Simulation summary

a-InGaZnO4 (low density, 5.24 g/cc), Ga atom (bonded to 4 O at 1.79 to 1.89 Å), quenched structure 4, no defects
functional: HSE06 on r2SCAN geometries
remark: such values missed their lab check; a learned potential made the glass
⁷¹Ga NMR quadrupolar coupling parameter C_Q: 16.1 MHz